Simulation summary

| Compound | System | Theory | Remark | Result |
|---|---|---|---|---|
| amorphous SiO2 slab terminated with OH at an areal density of 4.1 nm⁻² | etch step (*O)3SiF + MeOH(g) → (*O)2SiF(OCH3) + *OH (MeOH breaking the Si-O back bond), fourfold-coordinated Si, initially 1.58 Å from F and 1.60/1.61/1.63 Å from its O neighbors, 1.63 Å bond dissociates, 1.45 nm² simulation cell | rev-vdW-DF2//r²SCAN+rVV10 | r2SCAN+rVV10 missed its lab check on barriers; one patch of a glass that a learned potential made; one site of one small amorphous model; the reference surface relaxed to a lower form; the surface is metastable, as it has a lower form | activation barrier (from the adsorbed state) 1.36 eV; transition-state energy (relative to the separated reactants) 0.71 eV; reverse barrier 1.84 eV |
| Si(110), with one H on each top Si atom | etch step (*Si)(*SiH)2SiH + H2O(g) → (*SiH)2SiH(OH) + *SiH (H2O breaking the Si-Si back bond), 1.25 nm² cell | HSE06-D3(BJ)//r²SCAN+rVV10 | r2SCAN+rVV10 missed its lab check on barriers | activation barrier (from the adsorbed state) 1.47 eV; transition-state energy (relative to the separated reactants) 1.35 eV; reverse barrier 1.37 eV; overall barrier (largest rise from any state to a later one) 1.47 eV |